| Formula | Symmetry | System | Method | Remark | Result |
|---|---|---|---|---|---|
| Ca3Cu2O4Cl2 | #139 | +2% biaxial strain in the (100) plane, other dimensions held | DFT-PBEsol | - | density of states within about 0.4 eV of the Fermi energy 0.153 states/eV per atom; E_strained − E_unstrained 5.112 meV/atom; avg. in-plane stress (+ = tension) 3.039 GPa |
| CoPt6Al | #123 | - | TM | - | density of states within about 0.4 eV of the Fermi energy 0.871 states/eV per atom; maximum local spin moment 2.165 Bohr magnetons |
| Fe2Rh8Zn2SnPb3 | I4/mmm | +0.8% uniaxial strain along [001] | DFT-PBEsol | - | density of states within about 0.4 eV of the Fermi energy 0.687 states/eV per atom; degree of spin polarisation around EF -54.13 %; maximum local spin moment 3.166 Bohr magnetons; E_strained − E_unstrained 0.291 meV/atom; σ_uniaxial (tensile > 0) 0.873 GPa |
| TaMo4Se10 | #1 | at 1.5 GPa | GFN1-xTB (tight binding) | - | density of states within about 0.4 eV of the Fermi energy 0.604 states/eV per atom |
| anticotunnite magnesium silicide | - | at 8 GPa | DFT-PBEsol | - | density of states within about 0.4 eV of the Fermi energy 0.213 states/eV per atom |
| Ta3CoAu2Zn6 | Cmmm | - | optB86b-vdW | not the ground state | density of states within about 0.4 eV of the Fermi energy 0.559 states/eV per atom; degree of spin polarisation around EF -24.11 %; maximum local spin moment 1.161 Bohr magnetons |
| Fe4CoNi15 | #123 | at 6 GPa | DFT-PBEsol | - | density of states within about 0.4 eV of the Fermi energy 0.977 states/eV per atom; degree of spin polarisation around EF -63.36 %; maximum local spin moment 2.836 Bohr magnetons |
| WFeRu6 | #123 | +3.38% shear strain between [001] and [110] | DFT-PBEsol | not the ground state | density of states within about 0.4 eV of the Fermi energy 1.124 states/eV per atom; maximum local spin moment 1.778 Bohr magnetons; E_strained − E_unstrained 10.25 meV/atom; τ_shear 7.286 GPa |